Computed values

Compound	Symmetry	Case	experimental value	Theory	Remark	Formation energy from the elements [eV per atom]
SnHfTi$_{2}$O$_{8}$	P3m1	-	-	MS2	doubtful: it includes the strain energy of another functional's geometry	-2.72
cubic TlI	-	-	TlI (α): formation enthalpy = -29.56 kcal/mol (298 K)	SCAN	doubtful: it includes the strain energy of another functional's geometry	-0.79
LaBa$_{2}$TaO$_{6}$	C2/m	-	-	PW91	doubtful: it includes the strain energy of another functional's geometry	-3.23
Mo3WTe8	-	sheet	-	PET-OMat-S (machine-learned potential)	-	-0.23
MgZnAl$_{8}$Hf$_{2}$N$_{12}$	Cm	-	-	GGA-PBEsol	-	-1.37
InGaSSe	P3m1	-	-	PBE+D3(BJ)	-	-0.57
Ti$_{3}$SnS$_{8}$	P$\bar{3}$m1	-	-	PBE+rVV10L	doubtful: it includes the strain energy of another functional's geometry	-1.08
ordered W$_{0.5}$Mo$_{0.5}$O$_{3}$	Pmn2$_{1}$	freestanding sheet, 1L	-	r2SCAN+rVV10	doubtful: it includes the strain energy of another functional's geometry	-2.14
ferroelectric orthorhombic ZrO$_{2}$	-	-	ZrO2 (phase not stated): formation enthalpy = -258.2 kcal/mol (298 K)	optB88-vdW	doubtful: it includes the strain energy of another functional's geometry	-3.80
TaNbCN	Imm2	-	-	PET-MAD-S 1.6 (machine-learned potential)	-	-0.92
IrPtSi2	P21/m	-	-	MACE-MPA-0 (machine-learned potential)	-	-0.72
Pt3ZnS4O2	Amm2	-	-	GGA-PBE	-	-0.39
Ti$_{4}$Al$_{2}$CN	P$\bar{3}$m1	-	-	PET-OMAD-S (machine-learned potential)	-	-1.03
ZrSnTe$_{10}$	-	freestanding sheet	-	PET-OMAD-S (machine-learned potential)	-	-0.19
YInAl$_{2}$O$_{6}$	R3	-	-	RPBE	doubtful: it includes the strain energy of another functional's geometry	-2.44
RbNa3Li4O4	Pm	-	-	SevenNet-0 (machine-learned potential)	-	-1.43
Ca3CdO4	P4/mmm	-	-	r²SCAN	doubtful: it includes the strain energy of another functional's geometry	-2.74
Sr$_{2}$NF	R$\bar{3}$m	-	-	GGA-PBE	-	-1.83
LaYO$_{2}$I$_{2}$	Imma	freestanding sheet, 1L	-	optB88-vdW	doubtful: it includes the strain energy of another functional's geometry	-3.16
L12 TiZn$_{3}$	-	-	-	MS2	doubtful: it includes the strain energy of another functional's geometry	-0.21
Mo$_{3}$CrN$_{4}$	P$\bar{3}$m1	-	-	r²SCAN	doubtful	-0.50
ordered Ta$_{1.5}$Nb$_{0.5}$O$_{5}$	Pm	-	-	GGA-PBE	-	-2.74
alpha-GeSe	-	freestanding sheet, 1L	-	rev-vdW-DF2	-	-0.13
HfN	P63/mmc	-	HfN (B1, Fm-3m): formation enthalpy = -1.91 eV/atom (298 K)	rVV10	doubtful: it includes the strain energy of another functional's geometry	-1.75